DFT results

PET-OMat-S (machine-learned potential) run on Ge₂IrPd in P2₁ finished: average volume per atom = 15.5 Å³/atom
PBE run on Cr₂InSc₆ in Immm finished: average volume per atom = 21.6 Å³/atom